{"formula": "cubic Mg2NF", "sg": "#227", "xc": "DFT (PBEsol)", "theoretical band gap E_g [eV]": 0.76}
{"formula": "NiAl3", "sg": "Pmmm", "case": "+1.6% biaxial strain in the (001) plane", "xc": "DFT (LDA)", "theoretical band gap E_g [eV]": 0.00, "experimental value": "unstrained NiAl3 (Pnma): band gap = 0 eV (metallic, no gap)"}
{"formula": "Li3AuI4", "sg": "Amm2", "case": "on the lattice of Li3AgI4", "xc": "DFT (r2SCAN)", "theoretical band gap E_g [eV]": 1.98}
{"formula": "orthorhombic Cu5W", "sg": "#38", "case": "-4.5% (100) biaxial strain, out-of-plane dimension fixed", "xc": "DFT (PBEsol)", "theoretical band gap E_g [eV]": 0.00}
{"formula": "chalcopyrite silver gallium sulfide", "xc": "hybrid DFT (HSE06)", "theoretical band gap E_g [eV]": 2.28, "experimental value": "band gap = 2.6 eV (chalcopyrite, direct, approximate)"}
{"formula": "Bi2O2Te", "sg": "I4/mmm", "xc": "HSEsol", "theoretical band gap E_g [eV]": 0.28}
{"formula": "tetragonal thorium diselenide", "sg": "#129", "xc": "DFT (LDA)", "theoretical band gap E_g [eV]": 0.00}
{"formula": "cubic Mn2Lu2O7", "sg": "#227", "case": "under an applied pressure of 4 GPa", "xc": "hybrid DFT (HSE06)", "theoretical band gap E_g [eV]": 2.78}
{"formula": "orthorhombic CaLiCl3", "sg": "#36", "xc": "HSE06+D3", "theoretical band gap E_g [eV]": 6.84}
{"formula": "C2H12F6N6Ti", "sg": "C2/m", "case": "-1.2% biaxial strain in the (001) plane", "xc": "evGW@r2SCAN", "theoretical band gap E_g [eV]": 8.69}
{"formula": "hexagonal NbSi", "sg": "#194", "xc": "DFT (LDA)", "theoretical band gap E_g [eV]": 0.00}
{"formula": "tetragonal sodium hexafluoroaluminate", "sg": "#139", "case": "under an applied pressure of 20 GPa", "xc": "hybrid DFT (HSE06)", "theoretical band gap E_g [eV]": 8.09}
{"formula": "rhombohedral Ag3NO3Se", "sg": "#161", "case": "uniaxial strain ε = +0.5% along [1-100]", "xc": "hybrid DFT (HSE06)", "theoretical band gap E_g [eV]": 1.83}
{"formula": "CsHgZnSe2", "sg": "Cmme", "xc": "hybrid DFT (HSE06)", "theoretical band gap E_g [eV]": 0.00}
{"formula": "trigonal CrRbS2O8", "sg": "#147", "xc": "LC-ωPBE", "theoretical band gap E_g [eV]": 10.78}
{"formula": "trigonal Hg2SnPb3Te6", "sg": "#156", "xc": "hybrid DFT (HSE06)", "theoretical band gap E_g [eV]": 0.00}